Computed values

rev-vdW-DF2 run on tricarbonyl(2,3-dimethylbutadiene)ruthenium adsorbed on bare Mo(110), coverage 0.89 per nm², reacted: split into RuC8H10O2 (on Mo) and CO (on Mo), 1 Ru-C bond opened (remark: the same calculation in r2SCAN+rVV10 missed its lab check; other products may be lower) finished: reactive adsorption energy from the gas (negative if exothermic) = -5.06 eV